HSE06-D3(BJ)//r²SCAN+rVV10 run on amorphous HfO2 with 6.7 OH per nm², reaction [C4H9S]* + ZrCp(NMe2)3 → NMe2* + [C4H9S]Zr(C5H5)(NMe2)2 (ZrCp(NMe2)3 = (cyclopentadienyl)tris(dimethylamido)zirconium) at a full inhibitor layer of butanethiol (bound by BuSH + OH* → C4H9S* + H2O; 3.3 per nm²), 1.19 nm² cell (remark: not checked against measurements; one patch of a glass that a learned potential made) finished: reaction energy from the separated reactants to the adsorbed products = -0.50 eV, reaction energy to the fully separated products, referenced to the separated reactants = 0.35 eV